Computed values

Crystal  Case  Theory  Result
the second intermediate in the aqueous cleavage of the Ge-O bond of Ge(OH)F2-OGe(OH)3 (a cluster model of GeO2) by water  3 further explicit waters, in pure water, associative path; at this point: adduct  B3LYP-D4/C-PCM  Ge(central)–O(leaving) bond length 1.830 angstrom
intermediate 2 of the aqueous GeCl2(OH)-OGeH3 + HCl reaction (Ge-O bond breaking, cluster model of GeO2)  3 further explicit waters, etchant at 1 mol/L, its parts already together, associative path; at this point: adduct  B3LYP-D4/C-PCM  Ge(central)–O(leaving) bond length 1.963 angstrom
the second transition state in the aqueous cleavage of the Ge-O bond of Ge(OH)3-OGeH3 (a cluster model of GeO2) by F⁻  3 further explicit waters, etchant at 1 mol/L, associative path; at this point: 2 H transfers  B3LYP-D4/C-PCM  Ge(central)–O(leaving) bond length 2.041 angstrom; imaginary frequency magnitude 952 1/cm
first intermediate in the aqueous cleavage of the Ge-O bond of Ge(OH)3-OSiH3 (a cluster model of SiGe's oxide) by H2SO4  3 further explicit waters, etchant at 1 mol/L, its parts already together, associative path; at this point: adduct  B3LYP-D4/C-PCM  Ge(central)–O(leaving) bond length 1.768 angstrom
second transition state in the aqueous cleavage of the Ge-O bond of Ge(OH)3-OH by F⁻  3 further explicit waters, etchant at 1 mol/L, associative path; at this point: 2 H transfers  B3LYP-D4/C-PCM  Ge(central)–O(leaving) bond length 1.987 angstrom; imaginary frequency magnitude 918 1/cm
second intermediate in the aqueous cleavage of the Ge-O bond of GeF3-OGe(OH)3 (a cluster model of GeO2) by HF with H3O⁺  3 further explicit waters, etchant at 1 mol/L, its parts already together, associative path; at this point: adduct  B3LYP-D4/C-PCM  Ge(central)–O(leaving) bond length 1.866 angstrom
second TS in the aqueous Ge-O bond-breaking reaction between HCl and the Ge(OH)2F-OGe(OH)3 cluster model of GeO2  3 further explicit waters, etchant at 1 mol/L, its parts already together, associative path; at this point: H transfer  B3LYP-D4/C-PCM  Ge(central)–O(leaving) bond length 1.929 angstrom; imaginary frequency magnitude 436 1/cm
second transition state in the aqueous cleavage of the Ge-O bond of GeF3-OSiH3 (a cluster model of SiGe's oxide) by H3PO4  3 further explicit waters, etchant at 1 mol/L, associative path; at this point: Ge-O forms  B3LYP-D4/C-PCM  Ge(central)–O(leaving) bond length 1.796 angstrom; imaginary frequency magnitude 59 1/cm; germanium–oxygen separation along the forming bond 3.057 angstrom; angle between the forming bond and the leaving-group bond 72 °